Calculated properties

Ru (P63/mmc), Si-F pair (Si on Ru's site and F off-centre on a vacant Ru site), 96-site supercell / r2SCAN (remark: this method missed its lab check on indium's pairs in Cu and Ag; may include binding to the vacancy beside F; the interaction reaches far, so further shells and periodic images may matter) / maximum binding energy among the configurations examined (attraction positive): 0.408 eV